DFT results

the third transition state in the aqueous cleavage of the Ti-O bond of Ti(OH)3-OTi(OH)3 (a cluster model of TiO2) by HO2⁻ (keeping its O-O bond), 3 further explicit waters, etchant at 1 mol/L, a path on which the metal first binds the new group; at this point: H transfer / B3LYP-D4/C-PCM / Ti-O distance (bond to the leaving group) 1.762 Å / magnitude of the imaginary frequency 589 cm-1
gas-phase proton-transfer reaction Ti(CH₃)Cl₃ + H₂O₂ → Ti(CH₃)(OOH)Cl₂ + HCl / ωB97X-D3(BJ) / Ti-O distance (new bond in the first product) 1.85 Å / Ti-O Mayer bond order (new bond in the first product) 1.27 / Hirshfeld charge on the Ti in the first product 0.47 e / H-Cl distance (new bond in the second product) 1.28 Å / H-Cl Mayer bond order (new bond in the second product) 0.99